compound & functional & ZPE change on adsorption [eV] & net charge of the adsorbed species by Bader analysis [e] & adsorption-induced work function change at a coverage of one adsorbate per 1.35 nm² [eV] & highest adsorbate normal-mode frequency (harmonic approximation) [cm⁻¹] \\
\hline
CH$_3$CCH/Ru(10$\bar{1}$5) adsorption system & rev-vdW-DF2 & -0.02 & -0.64 & -0.26 & 3013 \\